Calculated properties

## AlGaPt6Ba2 (R-3m)
r2SCAN results
real part of the dielectric function at 633 nm: 0.44
imaginary relative permittivity (2nk) at 633 nm: 18

## Co2GdB2C (I4/mmm)
r2SCAN results
real part of the dielectric function at 633 nm: 0.87
imaginary relative permittivity (2nk) at 633 nm: 26

## Sr3Si4 (Immm)
r2SCAN results
real part of the dielectric function at 633 nm: 4.6
imaginary relative permittivity (2nk) at 633 nm: 5.5

## Al2CuMn (P4/mmm)
r2SCAN results
real part of the dielectric function at 633 nm: 0.58
imaginary relative permittivity (2nk) at 633 nm: 26

## AlPd5Y3 (Imma)
r2SCAN results
real part of the dielectric function at 633 nm: -4.7
imaginary relative permittivity (2nk) at 633 nm: 14

## Ru2WV5 (I4/mmm)
r2SCAN results
real part of the dielectric function at 633 nm: 7.7
imaginary relative permittivity (2nk) at 633 nm: 29

## Ir2Ge5 (C2/c)
r2SCAN results
real part of the dielectric function at 633 nm: 6.9
imaginary relative permittivity (2nk) at 633 nm: 16

## Zn2TiSc (P4/mmm)
r2SCAN results
real part of the dielectric function at 633 nm: 3.5
imaginary relative permittivity (2nk) at 633 nm: 19

## Sn5Ni6Ca3 (Immm)
r2SCAN results
real part of the dielectric function at 633 nm: -2.8
imaginary relative permittivity (2nk) at 633 nm: 13

## PdCoFe6 (R-3m)
r2SCAN results
real part of the dielectric function at 633 nm: -4.0
imaginary relative permittivity (2nk) at 633 nm: 21

## Ni3Ca5 (I4/mcm)
r2SCAN results
real part of the dielectric function at 633 nm: -6.2
imaginary relative permittivity (2nk) at 633 nm: 15

## Zn2Cu2Ca3Si4 (Immm)
r2SCAN results
real part of the dielectric function at 633 nm: 0.86
imaginary relative permittivity (2nk) at 633 nm: 8.9

## Zn8Cu4Y (I4/mmm)
r2SCAN results
real part of the dielectric function at 633 nm: -13
imaginary relative permittivity (2nk) at 633 nm: 15

## Pd4B (C2/c)
r2SCAN results
real part of the dielectric function at 633 nm: -7.8
imaginary relative permittivity (2nk) at 633 nm: 16

## TaNb5W2 (I4/mmm)
r2SCAN results
real part of the dielectric function at 633 nm: -1.5
imaginary relative permittivity (2nk) at 633 nm: 22

## Mo6SnS8 (R-3)
r2SCAN results
real part of the dielectric function at 633 nm: 15
imaginary relative permittivity (2nk) at 633 nm: 12